Formula  Space group  Method  Result
Y2Cu3AgAl4  No. 115  r²SCAN  ħω_p (intraband, unscreened) 5.75 eV; smallest principal Drude plasma energy ħω_p 5.16 eV; lowest volume plasmon energy Ep 13.64 eV; −ε′/ε″ (633 nm) 1.0; total solar absorptance of an opaque surface 35 %; fraction of daylight transmitted by a 10-nm-thick film 47 %
Ti4Co2Pt3  P-3m1  r²SCAN  ħω_p (intraband, unscreened) 2.15 eV; smallest principal Drude plasma energy ħω_p 1.89 eV; lowest volume plasmon energy Ep 12.95 eV; total solar absorptance of an opaque surface 46 %; fraction of daylight transmitted by a 10-nm-thick film 19 %; bandwidth of hyperbolic dispersion 0.00 eV
Mg4PdSn  No. 15  r²SCAN  ħω_p (intraband, unscreened) 3.90 eV; smallest principal Drude plasma energy ħω_p 3.50 eV; lowest volume plasmon energy Ep 11.34 eV; −ε′/ε″ (633 nm) 0.55; total solar absorptance of an opaque surface 31 %; fraction of daylight transmitted by a 10-nm-thick film 18 %
La12ScAl3  No. 123  r²SCAN  ħω_p (intraband, unscreened) 2.98 eV; smallest principal Drude plasma energy ħω_p 2.77 eV; lowest volume plasmon energy Ep 10.27 eV; −ε′/ε″ (633 nm) 0.57; total solar absorptance of an opaque surface 30 %; fraction of daylight transmitted by a 10-nm-thick film 19 %
LaMgZn2Al  No. 119  r²SCAN  ħω_p (intraband, unscreened) 4.59 eV; lowest volume plasmon energy Ep 12.38 eV; −ε′/ε″ (633 nm) 0.15; total solar absorptance of an opaque surface 40 %; fraction of daylight transmitted by a 10-nm-thick film 21 %; bandwidth of hyperbolic dispersion 0.00 eV
Ir2Al3  No. 164  r²SCAN  ħω_p (intraband, unscreened) 5.93 eV; smallest principal Drude plasma energy ħω_p 4.97 eV; lowest volume plasmon energy Ep 20.59 eV; −ε′/ε″ (633 nm) 0.48; total solar absorptance of an opaque surface 38 %; fraction of daylight transmitted by a 10-nm-thick film 35 %
SrAg2TeSe4  Imma  r²SCAN+rVV10  ħω_p (intraband, unscreened) 1.56 eV; smallest principal Drude plasma energy ħω_p 1.40 eV; lowest volume plasmon energy Ep 15.33 eV; −ε′/ε″ (633 nm) 0.19; total solar absorptance of an opaque surface 44 %; fraction of daylight transmitted by a 10-nm-thick film 25 %
SrMgPd  No. 129  r²SCAN  ħω_p (intraband, unscreened) 3.92 eV; smallest principal Drude plasma energy ħω_p 2.77 eV; lowest volume plasmon energy Ep 6.49 eV; −ε′/ε″ (633 nm) 1.1; total solar absorptance of an opaque surface 32 %; fraction of daylight transmitted by a 10-nm-thick film 45 %
MnPd2Zn  No. 139  r²SCAN  ħω_p (intraband, unscreened) 3.52 eV; smallest principal Drude plasma energy ħω_p 3.40 eV; −ε′/ε″ (633 nm) 0.15; total solar absorptance of an opaque surface 38 %; fraction of daylight transmitted by a 10-nm-thick film 17 %; bandwidth of hyperbolic dispersion 0.00 eV
TiNbGaAl  No. 47  r²SCAN  ħω_p (intraband, unscreened) 5.25 eV; smallest principal Drude plasma energy ħω_p 5.03 eV; lowest volume plasmon energy Ep 17.68 eV; −ε′/ε″ (633 nm) 0.13; total solar absorptance of an opaque surface 41 %; fraction of daylight transmitted by a 10-nm-thick film 31 %
CuZnAl  No. 44  r²SCAN  ħω_p (intraband, unscreened) 7.52 eV; smallest principal Drude plasma energy ħω_p 4.56 eV; lowest volume plasmon energy Ep 15.81 eV; −ε′/ε″ (633 nm) 0.84; total solar absorptance of an opaque surface 23 %; fraction of daylight transmitted by a 10-nm-thick film 17 %
Zr2RuPd  No. 123  r²SCAN  ħω_p (intraband, unscreened) 5.33 eV; smallest principal Drude plasma energy ħω_p 5.05 eV; lowest volume plasmon energy Ep 11.72 eV; −ε′/ε″ (633 nm) 0.07; total solar absorptance of an opaque surface 41 %; fraction of daylight transmitted by a 10-nm-thick film 31 %
MgNiGa  No. 74  r²SCAN  ħω_p (intraband, unscreened) 4.95 eV; smallest principal Drude plasma energy ħω_p 3.85 eV; lowest volume plasmon energy Ep 15.33 eV; −ε′/ε″ (633 nm) 0.44; total solar absorptance of an opaque surface 38 %; fraction of daylight transmitted by a 10-nm-thick film 30 %
Ca2Zn3In  No. 69  r²SCAN  ħω_p (intraband, unscreened) 4.93 eV; smallest principal Drude plasma energy ħω_p 4.40 eV; lowest volume plasmon energy Ep 11.77 eV; −ε′/ε″ (633 nm) 1.4; total solar absorptance of an opaque surface 30 %; fraction of daylight transmitted by a 10-nm-thick film 43 %
Sc2RuGe2  No. 127  r²SCAN  ħω_p (intraband, unscreened) 3.28 eV; smallest principal Drude plasma energy ħω_p 2.31 eV; lowest volume plasmon energy Ep 18.01 eV; total solar absorptance of an opaque surface 49 %; fraction of daylight transmitted by a 10-nm-thick film 23 %; bandwidth of hyperbolic dispersion 0.23 eV
Ta3CuAl2C  No. 227  r²SCAN  ħω_p (intraband, unscreened) 2.15 eV; lowest volume plasmon energy Ep 20.13 eV; −ε′/ε″ (633 nm) 0.04; total solar absorptance of an opaque surface 44 %; fraction of daylight transmitted by a 10-nm-thick film 25 %; ⟨ε2^inter⟩ (800–2500 nm) 40
ScZnGa  P63/mmc  r²SCAN  ħω_p (intraband, unscreened) 4.36 eV; smallest principal Drude plasma energy ħω_p 3.84 eV; lowest volume plasmon energy Ep 14.18 eV; −ε′/ε″ (633 nm) 0.02; total solar absorptance of an opaque surface 45 %; fraction of daylight transmitted by a 10-nm-thick film 33 %
Y2Mn2B2C  No. 12  r²SCAN  ħω_p (intraband, unscreened) 2.82 eV; smallest principal Drude plasma energy ħω_p 2.10 eV; lowest volume plasmon energy Ep 15.93 eV; total solar absorptance of an opaque surface 52 %; fraction of daylight transmitted by a 10-nm-thick film 28 %; bandwidth of hyperbolic dispersion 0.00 eV
SrCuIn5  No. 123  r²SCAN  ħω_p (intraband, unscreened) 6.13 eV; smallest principal Drude plasma energy ħω_p 5.56 eV; lowest volume plasmon energy Ep 11.38 eV; −ε′/ε″ (633 nm) 1.1; total solar absorptance of an opaque surface 23 %; fraction of daylight transmitted by a 10-nm-thick film 21 %
Ru5Si3  No. 193  r²SCAN  ħω_p (intraband, unscreened) 2.72 eV; smallest principal Drude plasma energy ħω_p 1.78 eV; total solar absorptance of an opaque surface 44 %; fraction of daylight transmitted by a 10-nm-thick film 22 %; bandwidth of hyperbolic dispersion 0.00 eV; ⟨ε2^inter⟩ (800–2500 nm) 39
Ti5H6  No. 71  r²SCAN  ħω_p (intraband, unscreened) 2.78 eV; smallest principal Drude plasma energy ħω_p 1.85 eV; lowest volume plasmon energy Ep 12.93 eV; total solar absorptance of an opaque surface 44 %; fraction of daylight transmitted by a 10-nm-thick film 26 %; bandwidth of hyperbolic dispersion 0.00 eV
BaPt3GeSi  No. 63  r²SCAN  ħω_p (intraband, unscreened) 3.90 eV; smallest principal Drude plasma energy ħω_p 2.81 eV; lowest volume plasmon energy Ep 11.78 eV; total solar absorptance of an opaque surface 51 %; fraction of daylight transmitted by a 10-nm-thick film 38 %; bandwidth of hyperbolic dispersion 0.00 eV
Pd5AgBi2  No. 139  r²SCAN  ħω_p (intraband, unscreened) 5.03 eV; smallest principal Drude plasma energy ħω_p 4.53 eV; −ε′/ε″ (633 nm) 0.24; total solar absorptance of an opaque surface 36 %; fraction of daylight transmitted by a 10-nm-thick film 20 %; bandwidth of hyperbolic dispersion 0.00 eV
Pd2PtAu9  No. 123  r²SCAN  ħω_p (intraband, unscreened) 6.94 eV; lowest volume plasmon energy Ep 21.43 eV; −ε′/ε″ (633 nm) 0.49; total solar absorptance of an opaque surface 34 %; fraction of daylight transmitted by a 10-nm-thick film 32 %; bandwidth of hyperbolic dispersion 0.00 eV
Ag2Au3Ga2  C2/m  r²SCAN  ħω_p (intraband, unscreened) 5.85 eV; smallest principal Drude plasma energy ħω_p 5.24 eV; −ε′/ε″ (633 nm) 0.99; total solar absorptance of an opaque surface 25 %; fraction of daylight transmitted by a 10-nm-thick film 22 %; bandwidth of hyperbolic dispersion 0.00 eV
ordered PtTe1.5Se0.5  No. 12  r²SCAN+rVV10  ħω_p (intraband, unscreened) 3.21 eV; smallest principal Drude plasma energy ħω_p 3.12 eV; lowest volume plasmon energy Ep 19.67 eV; −ε′/ε″ (633 nm) 0.00; total solar absorptance of an opaque surface 40 %; fraction of daylight transmitted by a 10-nm-thick film 17 %
TiPd3In2  No. 65  r²SCAN  ħω_p (intraband, unscreened) 3.32 eV; smallest principal Drude plasma energy ħω_p 2.36 eV; lowest volume plasmon energy Ep 11.70 eV; total solar absorptance of an opaque surface 43 %; fraction of daylight transmitted by a 10-nm-thick film 22 %; bandwidth of hyperbolic dispersion 0.00 eV
LaZn3Al  No. 67  r²SCAN  ħω_p (intraband, unscreened) 4.71 eV; smallest principal Drude plasma energy ħω_p 4.43 eV; lowest volume plasmon energy Ep 12.93 eV; total solar absorptance of an opaque surface 40 %; fraction of daylight transmitted by a 10-nm-thick film 23 %; bandwidth of hyperbolic dispersion 0.00 eV
Pt8Zn2Al  No. 12  r²SCAN  ħω_p (intraband, unscreened) 3.50 eV; smallest principal Drude plasma energy ħω_p 3.31 eV; −ε′/ε″ (633 nm) 0.31; total solar absorptance of an opaque surface 34 %; fraction of daylight transmitted by a 10-nm-thick film 18 %; bandwidth of hyperbolic dispersion 0.00 eV
Sc2Mg  No. 63  r²SCAN  ħω_p (intraband, unscreened) 2.74 eV; smallest principal Drude plasma energy ħω_p 1.83 eV; lowest volume plasmon energy Ep 12.10 eV; −ε′/ε″ (633 nm) 0.31; total solar absorptance of an opaque surface 41 %; fraction of daylight transmitted by a 10-nm-thick film 27 %
Y3Ni2Ge2  No. 71  r²SCAN  ħω_p (intraband, unscreened) 2.79 eV; smallest principal Drude plasma energy ħω_p 1.93 eV; lowest volume plasmon energy Ep 14.48 eV; −ε′/ε″ (633 nm) 0.22; total solar absorptance of an opaque surface 46 %; fraction of daylight transmitted by a 10-nm-thick film 38 %
AcTl3  No. 221  r²SCAN  ħω_p (intraband, unscreened) 5.68 eV; lowest volume plasmon energy Ep 10.71 eV; −ε′/ε″ (633 nm) 1.1; total solar absorptance of an opaque surface 24 %; fraction of daylight transmitted by a 10-nm-thick film 27 %; ⟨ε2^inter⟩ (800–2500 nm) 49